Calculated properties

C₂₄H₄₈N₂O₂ (space group P1̄) by r2SCAN+rVV10 -> effective hole mass parallel to a 23 m₀
Ni₂Se₃O₈ (space group C2/c) by r2SCAN+U -> hole effective mass at 4° from the c* axis 7.2 m₀, effective hole mass along a direction 4° from the a axis 10 m₀, b-axis hole mass mh,b 15 m₀
MgSnVCl₆ (space group P3̄1c) by r2SCAN+U -> ab-plane hole mass 11 m₀, hole effective mass along c 42 m₀
Hg₂SO₄ (space group P2/c) by r2SCAN+rVV10 -> effective hole mass along a direction 4° from the a axis 0.32 m₀, hole effective mass at 4° from the c* axis 0.72 m₀, b-axis hole mass mh,b 1.1 m₀
PdN2O2 (space group R-3m) by r2SCAN+rVV10 -> ab-plane hole mass 4.7 m₀, hole effective mass along c 37 m₀
KAsP₂S₆ (space group P2₁) by r2SCAN+rVV10 -> effective hole mass parallel to a 1.8 m₀, b-axis hole mass mh,b 2.7 m₀, out-of-plane hole effective mass (⊥ ab) 8.4 m₀
Pb2OClF (space group Cmme) by DFT-r2SCAN -> effective hole mass parallel to a 1.6 m₀, b-axis hole mass mh,b 2.2 m₀, hole effective mass along c 3.0 m₀
NaCaF₄ (space group C2/m) by DFT-r2SCAN -> [101̄] hole mass 0.46 m₀, b-axis hole mass mh,b 10 m₀, hole effective mass mh* at 3° to the [101] axis 13 m₀
La₂H₂TeSe (space group P3̄m1) by DFT-r2SCAN -> ab-plane hole mass 1.3 m₀, hole effective mass along c 14 m₀
AgAsF₆ (space group R3̄) by DFT-r2SCAN -> hole effective mass along c 19 m₀
Li2HfTiRh2Sn2 (space group P-4m2) by DFT-r2SCAN -> ab-plane hole mass 0.89 m₀, hole effective mass along c 1.1 m₀
MnHfBr₆ (space group P3̄1c) by r2SCAN+U+rVV10 -> ab-plane hole mass 6.1 m₀, hole effective mass along c 44 m₀
AgTeBr (space group P2₁/m) by r2SCAN+rVV10 -> hole effective mass mh* at 4° from [001] 0.64 m₀, b-axis hole mass mh,b 0.83 m₀, hole mass 4° off the bc-plane normal 1.0 m₀
C₁₂H₂₄Ca₂CoN₆O₂₄ (space group P1̄) by r2SCAN+U+rVV10 -> effective hole mass along a direction 2° from the a axis 22 m₀
GaSeCl (space group Pmn2₁) by r2SCAN+rVV10 -> b-axis hole mass mh,b 0.97 m₀, effective hole mass parallel to a 1.7 m₀, hole effective mass along c 3.1 m₀
CaOsF₆ (space group R3̄) by DFT-r2SCAN -> hole effective mass along c 19 m₀
Ag₂RuF₆ (space group C2/m) by DFT-r2SCAN -> b-axis hole mass mh,b 5.5 m₀, hole effective mass mh* at 14° to the [101] axis 7.3 m₀, hole effective mass mh* at 5° to the [101̄] axis 20 m₀
MnFeF₄ (space group Pnc2) by r2SCAN+U -> effective hole mass parallel to a 13 m₀, b-axis hole mass mh,b 35 m₀
MnSnF₆ (space group R3̄) by r2SCAN+U -> ab-plane hole mass 4.4 m₀, hole effective mass along c 2.8 m₀
MgScGaS4 (space group Pnma) by DFT-r2SCAN -> effective hole mass parallel to a 0.66 m₀, b-axis hole mass mh,b 1.4 m₀, hole effective mass along c 1.7 m₀
inverse spinel NiFe₂O₄ (space group Imma) by r2SCAN+U -> effective hole mass parallel to a 1.3 m₀, hole effective mass along c 1.9 m₀, b-axis hole mass mh,b 2.0 m₀
KCaP3O9 (space group Pnma) by DFT-r2SCAN -> b-axis hole mass mh,b 4.3 m₀, hole effective mass along c 46 m₀
Mg₉Si₅ (space group R3̄) by DFT-r2SCAN -> ab-plane hole mass 0.68 m₀, hole effective mass along c 0.15 m₀
Na₂NdDyS₄ (space group P2/m) by DFT-r2SCAN -> hole mass 8° off the bc-plane normal 1.3 m₀, b-axis hole mass mh,b 1.3 m₀, hole effective mass mh* at 8° from [001] 1.4 m₀
ZnAl₂(SeO₃)₄ (space group Pc) by DFT-r2SCAN -> effective hole mass along a direction 11° from the a axis 7.8 m₀, hole effective mass at 11° from the c* axis 14 m₀, b-axis hole mass mh,b 15 m₀
LaMg2MnN4 (space group Pmn21) by DFT-r2SCAN -> b-axis hole mass mh,b 1.9 m₀, hole effective mass along c 3.5 m₀, effective hole mass parallel to a 4.2 m₀
Rb₃K₄AgF₈ (space group C2/m) by DFT-r2SCAN -> hole effective mass along c 22 m₀, b-axis hole mass mh,b 29 m₀
RbAuBr₂Cl (space group I4/mmm) by r2SCAN+rVV10 -> ab-plane hole mass 0.10 m₀, hole effective mass along c 0.93 m₀
C₂₃H₃₂N₄ (space group P1) by r2SCAN+rVV10 -> hole effective mass mh* at 18° to the [11̄0] axis 5.6 m₀, hole effective mass mh* at 15° to the [110] axis 15 m₀
Cs₂SbF₅ (space group Cmcm) by DFT-r2SCAN -> hole effective mass along c 8.3 m₀, b-axis hole mass mh,b 23 m₀, effective hole mass parallel to a 35 m₀
PrBr2 (space group R3m) by r2SCAN+rVV10 -> ab-plane hole mass 0.51 m₀, hole effective mass along c 1.1 m₀
K₂CoBr₅ (space group I4mm) by r2SCAN+U+rVV10 -> ab-plane hole mass 0.39 m₀, hole effective mass along c 1.3 m₀